Simulation summary

With r2SCAN+D3(BJ), we obtain for AsSe (P21/c) an electron band mass of 0.61 m₀.
With DFT-r2SCAN, we obtain for BaSe2S (P-421m) an electron band mass of 0.50 m₀.
Calculations on TlLi2BiCl6 (R-3) (at 2 GPa) with GLLB-SC yield an electron band mass of 0.84 m₀.
With rVV10, we obtain for C6F6 (P21/c) an electron band mass of 0.67 m₀.
Calculations on Tl2H4AsPO8 (C2) (on the lattice of Cs2H4AsPO8) with DFT-PBEsol yield an electron band mass of 1.36 m₀.
Calculations on CsMg4SbAs2 (P4/mmm) (-1% biaxial strain in the (100) plane) with DFT-HSE06 (remark: doubtful) yield an electron band mass of 0.23 m₀.
With HISS, we obtain for rhombohedral BiFeO3 (+2% biaxial strain in the (11-20) plane) an electron band mass of 1.91 m₀.
Calculations on HgZn7S7Se (P3m1) with DFT-r2SCAN yield an electron band mass of 0.18 m₀.
Calculations on RbKCl2F12 (R-3) (-1% biaxial strain in the (11-20) plane) with DFT-PBEsol (remark: doubtful) yield an electron band mass of 3.00 m₀.
With PBEsol+D3(BJ), we obtain for AsFCl2 (Cm) (remark: doubtful) an electron band mass of 1.01 m₀.
With DFT (LDA), we obtain for Y6WS12 (R-3) an electron band mass of 0.71 m₀.
Calculations on Pb3Hg2S5 (C2/m) with N12 yield an electron band mass of 0.21 m₀.
With DFT-PBEsol, we obtain for RbZnP (P-6m2) an electron band mass of 0.14 m₀.
Calculations on C10H8Br2Cl2N2Pd (P-1) (at 2 GPa) with sX-LDA (remark: doubtful) yield an electron band mass of 4.76 m₀.
With DFT-r2SCAN, we obtain for BiAlO3 (R3m) an electron band mass of 0.32 m₀.
Calculations on MgHg2Zn3S6 (Cm) with mBJ yield an electron band mass of 0.29 m₀.